Computed values

monoclinic HfO₂(1̄11) hydroxylated to 2.3 bridged and 2.3 terminal OH groups/nm², O atom (bonded to C, and to Hf of the surface; accepting an H bond from O) of intact adsorbed 2,2,6,6-tetramethyl-3,5-heptanedione (enol), adsorption density 0.57 nm⁻² by r2SCAN on r2SCAN+rVV10 geometries (remark: at best metastable, as a reacted form is lower) => net Bader charge of the oxygen atom in the ground state -1.24 e, atoms-in-molecules (AIM) charge on O with the core vacancy present and its charge counted -0.75 e, core-hole-induced increase in the adsorbate's Bader electron count (overestimates CT) 0.14